First-principles data

rev-vdW-DF2//r2SCAN+rVV10 predicts that the reaction GaCl3(g) → GaCl2* + Cl* (dissociative adsorption; GaCl2 goes to the Ga atom and Cl to the As atom) at a threefold atom at the trench's edge and the dimer atom that it bears (bare Ga and bare As) on clean GaAs(001)-β2(2×4) (2.55 nm² cell) (remark: not checked against measurements; one fragment hasn't reached its own site; other bonds change too) has an E_rxn (product vs. separated reactants) of 0.02 eV.
r2SCAN predicts that a Ga dangling bond (backed by two As and one O) near the interface of Al2O3 on cation-terminated In0.5Ga0.5As(001) (0.5 Å into the In0.5Ga0.5As from interface 2, the lower cation-terminated (001) face of In0.5Ga0.5As against Al2O3, total charge 0, reaction: Ga• + H2 → Ga-H + H) (remark: one path at one site in one model; the released atom ends up bonded, not free; the end is hardly a minimum; only H's modes are counted; not checked against measurements) has a ZPE(TS) − ZPE(initial state), H isotope of -0.091 eV, a ZPE(TS) − ZPE(initial state), D isotope of -0.065 eV, a zero-point shift of the backward barrier, protium of -0.055 eV, a zero-point energy correction to the reverse barrier for deuterium of -0.039 eV, a zero-point energy correction to the reaction energy, with hydrogen of -0.036 eV and a difference in zero-point energy between products and reactants, with deuterium of -0.026 eV.
PBE0-D3(BJ)/SMD//B3LYP-D4 gives aqueous-phase Si–N bond cleavage by H2O, aided by ethylenediamine, in the SiN_x model cluster Si(OH)3-NHSiH3 (3 added explicit waters, c(etchant) = 1 mol/L, along the associative path) (remark: this method missed its lab check; ωB97M-V's Si-N barriers are far below those from measured etch rates) a Gibbs free energy barrier at 25 °C (largest rise from the reactants or any preceding minimum) of 63.1 kJ mol⁻¹ and a log10 of the Eyring rate constant per bond (s⁻¹) at 25 °C and 1 M etchant of 1.7.
LAK on r2SCAN geometries predicts that an O atom (bonded to 1 Ga and 3 Zn; 2.71 Å from the defect) at an O vacancy holding two H (charge +2; as one H on metal and a hydroxyl; the missing O was bonded to 1 In, 1 Ga and 2 Zn; nearest metals Zn at 1.8 Å, Zn at 2.0 Å, Ga at 2.2 Å, In at 2.9 Å and Zn at 3.3 Å) in amorphous In-Ga-Zn oxide (In:Ga:Zn = 2:1:2) (remark: such values missed their lab check; a learned potential made the glass) has a ¹⁷O NMR quadrupolar coupling parameter C_Q of -3.56 MHz.
PBEsol predicts that substitutional Ru on the Al site at the 1/2⟨110⟩ 60° dislocation in Al (aluminum) [Fm-3m, No. 225] (b = 1/2⟨110⟩, line direction ⟨110⟩, slip plane (111), defect spacing of 8.5 Å along the line) (remark: the same calculation in r2SCAN missed its lab check) has a dislocation binding energy E_b (E_b > 0 means attraction) of 0.25 eV.
B2GP-PLYP-D3(BJ)//ωB97X-D3(BJ) gives the IrH(PF3)2⁺ + PF3 + 2e⁻ channel in electron ionization of gas-phase IrH(PF3)3 (remark: not checked against measurements) a thermodynamic energy threshold E_thr at 0 K of 10.46 eV.
PBEsol + Boltzmann transport with a constant relaxation time gives RuLu [Pm-3m, No. 221] (cell and coordinates from the r²SCAN meta-GGA) (remark: the same calculation in r2SCAN missed its lab check on Hall coefficients for a constant mean free path) a weak-field ordinary Hall coefficient at 295 K of 0.444 ×10⁻¹⁰ m³/C.
optB88-vdW//rev-vdW-DF2 predicts that the surface reaction NiCl2_ads → NiCl_ads + Cl_ads on NiAl(110), Al/Ni termination (remark: this method puts whole depositions too far uphill) has a reaction energy with each species adsorbed separately of 0.15 eV.
harmonic transition-state theory on RPBE//rev-vdW-DF2 gives the surface reaction Al(N(CH3)2)F2(ads) → Al(N(CH3)2)F(ads) + F(ads) on Al-terminated γ-TiAl(110) a base-10 logarithm of the forward reaction rate constant in s⁻¹ at 200 °C of 6.7, a base-10 logarithm of the forward reaction rate constant in s⁻¹ at 300 °C of 7.8, a base-10 logarithm of the forward reaction rate constant in s⁻¹ at 400 °C of 8.6, a log10 of the reverse rate constant in s⁻¹ at 300 °C, per site at unit coverages of 11.6 and a reactive sticking coefficient at 300 °C (log10) of 0.0.
CCSD(T)//ωB97X-D3(BJ) predicts that the gas-phase dissociative electron attachment e⁻ + TiMeF → TiMe⁻ + F (remark: not checked against measurements) has a thermodynamic energy threshold E_thr at 0 K of 5.66 eV.
scalar-relativistic r2SCAN gives a free pair of neutral selenium and molybdenum atoms (lowest electronic state identified) an energy of the HOMO with the atoms 1.3 Å apart of -3.78 eV, an energy of the HOMO with the atoms 1.4 Å apart of -4.26 eV, an energy of the HOMO with the atoms 1.5 Å apart of -4.35 eV, an energy of the HOMO with the atoms 1.6 Å apart of -4.38 eV, an energy of the HOMO with the atoms 1.8 Å apart of -3.73 eV and an energy of the HOMO with the atoms 2 Å apart of -4.10 eV.
PBEsol on r2SCAN geometries predicts that Ni migration by the vacancy mechanism in TiAlN2 [I41/amd] (an ordered alloy, on N's site, paired with a vacancy of N) (remark: the same calculation in r2SCAN missed its lab check; diffusion in real samples may be far faster) has an activation energy for diffusion including the vacancy formation energy relative to N2 of 6.39 eV.
r2SCAN predicts that vacancy-assisted diffusion of substitutional germanium on niobium sites in Nb (niobium) (path: the lowest for long-range travel) (remark: an unconfirmed saddle; the same calculation in PBEsol missed its lab check) has an activation volume for migration (positive when the barrier increases with pressure) of 2.0 Å³, a rate of change of the diffusion barrier with equibiaxial tensile strain in the (110) plane, lowest value over orientations of -33 meV/%, a dE_m/dε for in-plane biaxial strain, (110) plane (ε > 0 in tension, max. over orientations) of 12 meV/% and a dE_m/dε (uniaxial stress ∥ [100], tensile ε > 0) of -7 meV/%.
r2SCAN+rVV10 predicts that an S atom (in C2H5S; bonded to C, and to Si of the surface) of the adsorbed product of the step OH* + EtSH → SEt* + H2O on a-SiO2 functionalized with OH at 4.1 groups/nm² (θ = 0.69 nm⁻²) (remark: one small patch, and a learned potential made the glass; the surface is metastable, as it has a lower form; the product may have lower forms) has a bond length d(S-C) of 1.85 Å, a sulfur–silicon bond distance to the surface of 2.10 Å and a height along the surface normal, measured from the adsorbate-free slab's topmost heavy atom of 0.0 Å.
scalar-relativistic MP2 gives a free pair of neutral gallium and niobium atoms (pair energy minus the sum of the isolated-atom energies, lowest state found) (remark: not checked against measurements) an interatomic potential at 2.2 Å of -1.455 eV and an interatomic potential at 2.4 Å of -1.968 eV.
ωB97X-D3(BJ) predicts that gaseous InMe2(CH2Ph)⁺ (doublet, cation of: (benzyl)dimethylindium) has a q_Hirshfeld(In) of 0.71 e, a net Hirshfeld charge of each methyl (CH3) ligand of -0.06 e, a Hirshfeld charge on the benzyl ligand of 0.40 e, a Hirshfeld N_α − N_β for the In atom of 0.06, a Hirshfeld N_α − N_β for each methyl ligand of 0 and a Hirshfeld spin population on the benzyl ligand of 0.93.
PBE0-D3(BJ)//ωB97X-D3(BJ) predicts that gaseous RhH(acac)(NH2) (acac: acetylacetonate) has a spin-splitting energy E(S = 1) − E(S = 0) of 22.2 kJ mol⁻¹.
r2SCAN predicts that an O atom (bonded to 1 In, 2 Ga and 1 Zn; 2.58 Å from the defect) at an O vacancy holding two H (charge +2; as one H on metal and a hydroxyl; the missing O was bonded to 1 In, 1 Ga and 1 Zn; nearest metals Zn at 1.9 Å, Ga at 2.0 Å, In at 2.5 Å, Ga at 2.7 Å and Ga at 3.1 Å) in InGaZnO4 in the amorphous state (remark: not checked against measurements; a learned potential made the glass; without the cell's charged background, about 0.2 eV higher per unit of positive charge; with the core hole its sign may differ) has an initial-state O 1s core-level binding energy shift relative to the O average in the defect-free film of 0.40 eV and a defect-induced initial-state shift in the O 1s binding energy of the same atom of 0.17 eV.
PBEsol predicts that P42/nmc Hf0.5Zr0.5O2 containing 6.25 cation% La, compensating O vacancies on 1.56% and further uncompensated O vacancies on 1.56% of the O sites (zero pressure, one Hf15Zr15La2O62 SQS) (remark: the same calculation in r2SCAN+rVV10 missed its lab check; the tetragonal cell is distorted, and is tetragonal only on average; the cell is held, and may deform if free; linear only in small fields; functionals disagree widely; the atoms moved further after the cell was relaxed, which leaves some stress) has a direction-averaged clamped-strain static permittivity of 42.8, a lowest principal static κ at fixed strain of 24.2, an intermediate principal clamped static permittivity ε^S of 46.3 and a largest principal static dielectric constant at fixed strain of 58.0.
transition-state theory on ωB97M-V//r2SCAN+rVV10 gives the reaction O-H* + HfCl4 → O-HfCl3* + HCl at a full inhibitor layer of trimethoxy(phenyl)silane (bound by SiPh(OMe)3 + H* → SiC8H11O2* + CH4O; 2.5 per nm²), less one molecule per cell, on amorphous HfO2 with 6.7 OH per 100 Å² of surface (1.19 nm² supercell, gas pressure 10 Pa) (remark: not checked against measurements; one patch of a glass that a learned potential made; the reference layer relaxed to a lower form; with estimated vibrations) an Arrhenius activation energy of the reaction from the adsorbed state at 250 °C of 1.87 eV, a log k (base 10, k in s⁻¹) for the surface reaction from the adsorbed state at 250 °C of -4.9, a log10(k_rev/s⁻¹) at 250 °C of 1.4, an Arrhenius activation energy for desorption of the gaseous product at 250 °C of 0.31 eV, a log10 k in s⁻¹ for the product desorption step at 250 °C of 11.2 and a log10 of the reaction probability per impingement at T = 250 °C of 0.0.
RPBE predicts that lattice diffusion of N in Rh (remark: the same calculation in r2SCAN missed its lab check) has a migration barrier of the interstitial N of 1.13 eV.
HSE06 on r2SCAN+rVV10 geometries predicts that w-GaN:Sc with Sc at 25% of cation sites ((0001) film, +2% biaxial strain, one Ga36Sc12N48 SQS, lowest-barrier unconstrained switching path found, 48 f.u.) has a computed energy band gap (at the transition state) of 3.15 eV.
ωB97X-D3(BJ) predicts that gaseous Y(OH)3⁺ (doublet, cation of: trihydroxoyttrium) has a length of the shortest bond between central Y and ligand O of 1.950 Å, a longest center-to-ligand Y–O distance of 2.099 Å, a smallest angle subtended at yttrium by two bonded oxygen atoms of 65 ° and a max. bond angle O-Y-O of 120 °.
RPBE//rev-vdW-DF2 predicts that the reaction Ti(CH3)2Cp2* → Ti(cyclo[CCHCHCHCH])(CH3)2(Cp)* + H* on Si-terminated C54-TiSi2(111) precovered with 17.6 Ti per nm² (slab area 1.82 × 10⁻¹⁴ cm² per cell) (remark: the program warned about an electronic state; it may split as it lands; the barrier may be too low, as DFT didn't follow the whole path) has an E_a from the adsorbed reactant of 0.11 eV.